According to DFT (r2SCAN), the (10-10) surface of BiAlIrO6 [P-31c] (ending in half a plane of Bi2O4 over AlIr) has a γ$_{surf}$ of 0.96 J/m2.
According to r2SCAN+U, SrV(BO$_3$)$_2$ (10$\bar{1}$) [P$\bar{1}$] (top layer O, then half a layer of Sr and B) has a γ$_{surf}$ of 0.76 J/m2.
According to DFT (r2SCAN), Gd$_2$Si$_2$O$_7$ (001) [P2$_1$/c] (top layer O, then O and GdO$_2$) has a γ$_{surf}$ of 0.84 J/m2.
According to DFT (r2SCAN), Mg$_2$(BO$_3$)F (110) [Pnma] (top layer half a layer of O$_2$F$_2$, then Mg) has a γ$_{surf}$ of 1.05 J/m2.
According to DFT (r2SCAN), NbCoSi (210) [Pnma] (top layer Si, then Nb) has a γ$_{surf}$ of 2.68 J/m2.
At the DFT (r2SCAN) level, KCuNpS$_3$ (010) [Cmcm] (top layer K, then 2 S) shows a γ$_{surf}$ of 0.35 J/m2.
At the r2SCAN+rVV10 level, the (010) surface of Rb2ZnI4 [P21/m] (ending in I over Rb2ZnI2) shows a γ$_{surf}$ of 0.16 J/m2.
At the r2SCAN+rVV10 level, BiAsSe (010) [C2/m] (top layer BiAsSe, then BiAsSe) shows a γ$_{surf}$ of 0.33 J/m2.